Calculations on gaseous Ir(CO)4 with ωB97M-V//PBE0-D3(BJ) yield a spin multiplicity 2S+1 of the electronic ground state of 2.
With GGA-PBEsol, we obtain for layered hexagonal Al$_{0.83}$Sc$_{0.17}$N doped with 4.17 cat% Lu, held flat (fully relaxed, single Al$_{38}$Sc$_{8}$Lu$_{2}$N$_{48}$ SQS) (remark: the same calculation in HSE06 missed its lab check) a calculated energy gap (counting any defect levels) of 2.02 eV.
With r²SCAN, we obtain for the Σ3 (11$\bar{1}$)//($\bar{1}$$\bar{1}$5) asymmetric [1$\bar{1}$0] tilt grain boundary in cubic diamond C (remark: from thin grains and few k-points, so it can be tenths of an eV off; the two grains' band edges are offset, which narrows the gap; a lower structure may exist; the boundary was relaxed in a higher electronic state) a highest occupied state energy referenced to the bulk valence-band maximum of -0.10 eV and an E$_{LUL}$ − E$_{CBM}$,bulk of -2.56 eV.
Calculations on Hg3 Mg5 (space group P6$_{3}$/mcm) (r2SCAN-relaxed structure) with r2SCAN + SOC yield a ρ₀λ product along a (constant mean free path approximation) of 20.8 ×10⁻¹⁶ Ω m², a resistivity–mean free path product for transport along c, constant-λ approximation of 16.6 ×10⁻¹⁶ Ω m² and a resistivity scaling figure of merit ρλ (constant-λ approximation, from orientation-averaged σ) of 19.2 ×10⁻¹⁶ Ω m².